Calculated properties

At the DFT (r2SCAN) level, C2 Ge2 Si3 Sn1 [Pm] (biaxially strained by +1.6% in the (010) plane) shows a longest Sn bond length in the first coordination shell of 2.275 Å and an ε$_{zz}$ (z normal to the (010) plane) of -0.721 %.